DFT results

With PBEsol, we obtain for ScInGaAlSe₆ (R3, #146) (remark: doubtful) a conduction-band effective mass of 0.13 m0.